DFT results

1. amorphous InGaZnO4 (cooled at 270 K/ps), O atom (neighbours Ga at 1.83 Å (which has 4 O), Zn at 1.96 Å (4 O), In at 2.13 Å (6 O)), defect-free, quenched sample 1, 1 eV broadening, energy scale calibrated to ZnO's measured peak: r²SCAN with half a core hole (remark: not checked against measurements; a learned potential made the glass) peak absorption cross section at the oxygen K edge (1st peak out of 5) 1.13 Mb, σ_abs at O K-edge peak 2 of 5 0.96 Mb, peak absorption cross section σ_peak at the oxygen K edge (3rd peak out of 5) 0.95 Mb, peak absorption cross section σ_peak at the oxygen K edge (4th peak out of 5) 0.67 Mb, peak absorption cross section σ_peak at the oxygen K edge (5th peak out of 5) 0.37 Mb